Computed values

PBEsol gives Al6Cu2NiPt (space group P3m1, No. 156) (remark: doubtful) a D(E) averaged from about 0.4 eV below to about 0.4 eV above EF of 0.200 states/eV per atom.
HSE06 predicts that the (001) surface plane of La2OSn (space group P4/nmm, No. 129) (film thickness 9.2 Å) (remark: doubtful: it includes the strain energy of another functional's geometry) has a γ_surf of 0.5 J m⁻².